DFT results

RPBE on rescaled rev-vdW-DF2 geometries gives F in-diffusion at hexagonal MoSi2(10-11) with Si termination (F coverage 9.8 nm⁻² (7 per cell), least strongly bound atom, lowest-energy adsorption site → lowest-energy subsurface site (depth ≤ 2.15 Å), others stay on the surface) (remark: not checked against measurements; metastable, as a structure with a displaced host atom lies lower; a whole plane shifted sideways, so it may depend on the slab's size; the saddle leads to a state with another adatom moved; not the effective barrier, as the route passes a lower minimum that would trap the atom) an energy of the saddle point relative to the starting site, without zero-point energy of 4.12 eV.